DFT results

chromium tungsten oxide (Cr3WO6) (#148)
functional: r2SCAN+U
volume: 10.2 Å³/atom

Ba2CuTeO6 (#139)
functional: r2SCAN
magnetic moment: 0.00 μ_B/atom

cobalt manganese selenide (CoMnSe2) (#122)
functional: r2SCAN
magnetic moment: 0.50 μ_B/atom

calcium magnesium iron arsenide (CaMgFeAs2) (#156)
functional: r2SCAN
largest local moment: 3.23 Bohr magnetons
saturation magnetic polarisation Js: 0.00 T
E(lowest non-FM order) − E(FM): -129.3 meV per magnetic atom

wurtzite lithium fluoride (#186)
functional: r2SCAN
magnetic moment: 0.00 μ_B/atom

YZnAsO (#186)
functional: r2SCAN
volume: 17.7 Å³/atom

Ra4Sb2O (I4mm)
functional: r2SCAN+rVV10
heat of formation: -1.64 eV atom⁻¹

scandium nickel boride (ScNi4B) (#191), partner: Cu(111)
functional: r2SCAN
adhesion work on the Cu(111) surface (r2SCAN meta-GGA): 3.40 J m⁻²

cobalt silicide (Co5Si2) (#164)
functional: r2SCAN
misfit strain for the best symmetry-preserving match to Si(111): 0.5 %
minimum matching area on Si(111) within 2% lattice mismatch: 13 Å²
misfit strain for the best simple symmetry-preserving match to Si(111): 0.5 %
misfit strain for the best simple lattice match to Si(111): 0.5 %

manganese iron platinum nitride (MnFe6PtN2) (#139)
functional: r2SCAN
magnetic moment: 2.07 μ_B/atom

lanthanum iron chromium oxide (LaFeCrO6) (#149)
functional: r2SCAN
density ρ: 5.21 g/cm³
atomization energy per atom: 5.54 eV atom⁻¹

Y2Mn2O3Se2 (I4/mmm)
functional: r2SCAN
largest local moment: 3.78 Bohr magnetons
saturation magnetic polarisation Js: 0.00 T
E(lowest non-FM order) − E(FM): -248.8 meV per magnetic atom